DFT results

formula  case  functional  result
second transition state in the aqueous cleavage of the Zn-O bond of Zn(OH)(H2O)2-OZn(OH)(H2O)2 (a cluster model of an oxide of In, Ga, Zn or Sn, such as IGZO or ITO) by H2SO4  3 further explicit waters, etchant at 1 mol/L, its parts already together, a path on which the metal first binds the new group; at this point: Zn-O breaks  B3LYP-D4/C-PCM  zinc–oxygen separation along the bond to the leaving group 2.690 angstrom; magnitude of the unstable-mode frequency 88 cm⁻¹
transition state of the gas-phase ligand exchange Rh(hfac)(CO)2 + Zn(C2H5)2 → Rh(C2H5)(CO)2 + Zn(C2H5)(hfac)  singlet path; hfac: hexafluoroacetylacetonate  ωB97X-D3(BJ)  Zn-O distance (forming bond) 3.31 angstrom; Mayer bond order of the developing zinc–oxygen bond 0.00